First-principles data

tetragonal Br1 Cl2 Pb1 Rb1 in #127 by r2SCAN+rVV10 -> theoretical band-gap energy 2.3 eV
Pb2TeO2F4 in C2/m by HSE06 -> theoretical band-gap energy 3.6 eV
hexagonal C3 Mo2 Ti1 in #194 by r2SCAN -> theoretical band-gap energy 0.0 eV
monoclinic Cd1 Na2 S4 Ti1 in #13 by HSE06 -> theoretical band-gap energy 2.0 eV
monoclinic Mn5 Nb1 O12 in #12 by r2SCAN -> theoretical band-gap energy 0.0 eV
rhombohedral Cs5 F15 Pb3 in #160 by HSE06 -> theoretical band-gap energy 2.8 eV
CaFe2O4-type BaGd2O4 by HSE06 -> theoretical band-gap energy 4.7 eV
monoclinic La3 Pb1 Se3 in #5 by HSE06 -> theoretical band-gap energy 0.2 eV